Simulation summary

| crystal | symmetry | system | method | remark | kink formation energy [meV] | mean distance between thermal kinks (estimated at 25 °C for independent kinks) [nm] | mean distance between thermal kinks (estimated at 200 °C for independent kinks) [nm] | mean distance between thermal kinks (estimated at 400 °C for independent kinks) [nm] |
|---|---|---|---|---|---|---|---|---|
| Al | Fm-3m | kink in the A step (close-packed, with a square microfacet) on the (111) surface, unreconstructed, from the vicinal (659) surface with kinks 9.9 Å apart and terraces 9.4 Å wide | RPBE on rescaled PBEsol geometries | the same calculation in r2SCAN+rVV10 missed its lab check; not converged with the slab's thickness or the k-mesh | 52 | 1.4 | 0.80 | 0.63 |